Computed values

According to HISS + transition-state theory with r2SCAN prefactors, interstitial H in amorphous In2O3 (in cells of 150 atoms) (150-atom sample no. 4) (remark: a learned potential made the glass; the activation energy is too high, to judge by measurements on In-Ga-Zn oxides) has a log10 of the defect's diffusivity in cm²/s (charge +1, at 100 °C) of -19.6, a log10 of the defect's diffusivity in cm²/s (charge +1, at 200 °C) of -15.5, a log10 of the defect's diffusivity in cm²/s (charge +1, at 300 °C) of -12.9 and a log10 of the defect's diffusivity in cm²/s (charge +1, at 400 °C) of -11.1.

At the r2SCAN + transition-state theory level, O-vacancy defect in a-In-Ga-Zn-O of metal composition In:Ga:Zn = 3:1:2 (atomic) (model 4 (168 atoms/cell)) (remark: a learned potential made the glass; not checked against measurements; corrected for the glass's own relaxation) shows a log10 of the defect's diffusivity in cm²/s (at 100 °C, Fermi level at the conduction band minimum, with trapping at charge 0) of -20.9.

According to HISS + transition-state theory with r2SCAN prefactors, H_i in amorphous InGaZnO4 with a low mass density of 4.75 g/cm³ (averaged over samples) (remark: a learned potential made the glass; the activation energy is too high, to judge by measurements) has a log10 of the defect's diffusivity in cm²/s (charge +1, at 100 °C) of -21.9, a log10 of the defect's diffusivity in cm²/s (charge +1, at 200 °C) of -17.6, a log10 of the defect's diffusivity in cm²/s (charge +1, at 300 °C) of -14.8 and a log10 of the defect's diffusivity in cm²/s (charge +1, at 400 °C) of -12.9.

According to HISS + transition-state theory with r2SCAN prefactors, interstitial H in amorphous In-Sn-Zn-O with an In:Sn:Zn atomic ratio of 1:1:1 (model 5 (150 atoms/cell)) (remark: a learned potential made the glass; the activation energy is too high, to judge by measurements on In-Ga-Zn oxides) has a log10 of the defect's diffusivity in cm²/s (charge +1, at 100 °C) of -21.6, a log10 of the defect's diffusivity in cm²/s (charge +1, at 200 °C) of -17.0, a log10 of the defect's diffusivity in cm²/s (charge +1, at 300 °C) of -13.9 and a log10 of the defect's diffusivity in cm²/s (charge +1, at 400 °C) of -11.8.

According to HISS + transition-state theory with r2SCAN prefactors, H_i defect in amorphous Sn-Zn oxide, cation ratio Sn:Zn = 1:2 (model 1 (154 atoms/cell)) (remark: a learned potential made the glass; the activation energy is too high, to judge by measurements on In-Ga-Zn oxides) has a log10 of the defect's diffusivity in cm²/s (charge +1, at 100 °C) of -20.2, a log10 of the defect's diffusivity in cm²/s (charge +1, at 200 °C) of -16.3, a log10 of the defect's diffusivity in cm²/s (charge +1, at 300 °C) of -13.8 and a log10 of the defect's diffusivity in cm²/s (charge +1, at 400 °C) of -12.1.